Compound, Space group, Case, Functional, Result
Hf2CrIn, "P4/mmm, No. 123", "[100] axis strained by +2.4%, remaining dimensions unchanged", HSE03+SOC, "density of states within about 0.2 eV of the Fermi level 0.411 states/eV per atom; mean Fermi velocity 4.009 10⁵ m/s; energy relative to the unstrained cell 7.295 meV/atom; uniaxial stress, positive in tension 4.904 GPa"
1T-PdSe2, -, P = 20 GPa, DFT-LDA, density of states within about 0.2 eV of the Fermi level 0.384 states/eV per atom; mean Fermi velocity 6.658 10⁵ m/s
CaPtZnAl2, I4mm, -, WC, density of states within about 0.2 eV of the Fermi level 0.492 states/eV per atom
YZn, "Cmcm, No. 63", in the unit cell of YAl, GGA-PBEsol, density of states within about 0.2 eV of the Fermi level 1.209 states/eV per atom; mean Fermi velocity 2.467 10⁵ m/s
TiGe, P4/mmm, -, PBEsol+SOC, density of states within about 0.2 eV of the Fermi level 0.582 states/eV per atom; mean Fermi velocity 4.008 10⁵ m/s
ordered LaTa0.5Nb1.5Ir2, "C222, No. 21", -, HSEsol+SOC, density of states within about 0.2 eV of the Fermi level 0.528 states/eV per atom
CoSnSi, "P21/m, No. 11", -, r²SCAN, "density of states within about 0.2 eV of the Fermi level 0.330 states/eV per atom; Drude plasma energy (mean over directions) 4.231 eV; resistivity times mean free path, ρλ (mean over directions) 16.98 10⁻¹⁶ Ω m²"
MgZr3N, "Pm-3m, No. 221", -, HSE, density of states within about 0.2 eV of the Fermi level 0.397 states/eV per atom
HfZrCoNi, Amm2, +1% biaxial strain in the (001) plane, GGA-PBEsol, "density of states within about 0.2 eV of the Fermi level 0.764 states/eV per atom; mean Fermi velocity 3.177 10⁵ m/s; energy relative to the unstrained cell 0.832 meV/atom; mean in-plane stress, positive in tension 1.050 GPa"
In8SnPb, "C2/m, No. 12", (010) plane strained biaxially by -2.4%, r²SCAN, density of states within about 0.2 eV of the Fermi level 0.430 states/eV per atom
VPd2Au, "P4/mmm, No. 123", uniaxial [100] strain of -0.75%, GGA-PBEsol, "density of states within about 0.2 eV of the Fermi level 0.840 states/eV per atom; mean Fermi velocity 4.294 10⁵ m/s; energy relative to the unstrained cell 0.650 meV/atom; uniaxial stress, positive in tension -1.947 GPa"
Ti2Ag2NiCuZn2, P-4m2, -, vdW-DF3-opt1, density of states within about 0.2 eV of the Fermi level 0.680 states/eV per atom
Y2Ni2CSi2, "C2/m, No. 12", P = 1.5 GPa, HSE, density of states within about 0.2 eV of the Fermi level 0.393 states/eV per atom
Pb4SbBiO, "I4mm, No. 107", -, r²SCAN, density of states within about 0.2 eV of the Fermi level 0.166 states/eV per atom
ScHfN, P-6m2, -, TPSS, density of states within about 0.2 eV of the Fermi level 0.389 states/eV per atom
Ni2Ga2Sn, "P-3m1, No. 164", -, SCAN+rVV10, density of states within about 0.2 eV of the Fermi level 0.245 states/eV per atom
RhAg2Ga, "P4/mmm, No. 123", -, GGA-PBEsol, density of states within about 0.2 eV of the Fermi level 0.236 states/eV per atom; mean Fermi velocity 6.449 10⁵ m/s; shear modulus (Hill average) 59.40 GPa; Young's modulus (Hill average) 158.3 GPa; elastic constant C11 213.9 GPa; elastic constant C12 159.6 GPa
VW, "Pm-3m, No. 221", -, HSE, density of states within about 0.2 eV of the Fermi level 0.711 states/eV per atom; mean Fermi velocity 6.672 10⁵ m/s; energy relative to the Cmmm structure -15.36 meV/atom
Nb2MoPt, P4/mmm, -, SCAN, density of states within about 0.2 eV of the Fermi level 0.877 states/eV per atom; mean Fermi velocity 4.006 10⁵ m/s
ordered Hg0.5Cd0.5SnSb2, "I-4, No. 82", -, r²SCAN, density of states within about 0.2 eV of the Fermi level 0.017 states/eV per atom
Ta2MoAu, "Fm-3m, No. 225", -, r²SCAN+SOC, density of states within about 0.2 eV of the Fermi level 0.635 states/eV per atom; mean Fermi velocity 4.220 10⁵ m/s
1T-TiTe2, P-3m1, +3% shear strain between [1-100] and [11-20], r²SCAN+D3(BJ), density of states within about 0.2 eV of the Fermi level 0.426 states/eV per atom; mean Fermi velocity 4.007 10⁵ m/s; energy relative to the unstrained cell 2.292 meV/atom; shear stress 0.933 GPa
Ti4NbCo, "P4/mmm, No. 123", "[001], [100] shear strain component = +6.75%", mBEEF, density of states within about 0.2 eV of the Fermi level 1.070 states/eV per atom; spin polarisation near the Fermi level 1.73 %; largest spin moment on one atom 1.202 μB
VCr2, "C2/m, No. 12", -, GGA-PBEsol, density of states within about 0.2 eV of the Fermi level 0.578 states/eV per atom
ReNi5, "P-62m, No. 189", -, HSE, density of states within about 0.2 eV of the Fermi level 0.694 states/eV per atom
Na2NiZnO4, "P2/m, No. 10", uniaxial [100] strain of -2.4%, vdW-DF-C09, density of states within about 0.2 eV of the Fermi level 0.349 states/eV per atom
In4BSb5, "Imm2, No. 44", -, GGA-PBEsol, density of states within about 0.2 eV of the Fermi level 0.062 states/eV per atom; shear modulus (Hill average) 24.05 GPa; Young's modulus (Hill average) 61.83 GPa; Poisson's ratio (Hill average) 0.285; Vickers hardness (empirical estimate) 3.632 GPa; longitudinal speed of sound in a polycrystal 3.697 km/s
CsIn2, "Imma, No. 74", -, GGA-PBEsol, density of states within about 0.2 eV of the Fermi level 0.797 states/eV per atom; shear modulus (Hill average) 10.38 GPa; Young's modulus (Hill average) 26.82 GPa; Poisson's ratio (Hill average) 0.291; longitudinal speed of sound in a polycrystal 2.468 km/s; transverse speed of sound in a polycrystal 1.339 km/s
MoRe8, "I4/mmm, No. 139", -, r²SCAN, density of states within about 0.2 eV of the Fermi level 0.941 states/eV per atom
CaRh2GaSi, "I4mm, No. 107", P = 5 GPa, r²SCAN+SOC, density of states within about 0.2 eV of the Fermi level 0.389 states/eV per atom
AgSn2Te3, Immm, -, AM05, density of states within about 0.2 eV of the Fermi level 0.397 states/eV per atom
Ta2Zr2VN5, "P-6m2, No. 187", -, HISS, density of states within about 0.2 eV of the Fermi level 0.307 states/eV per atom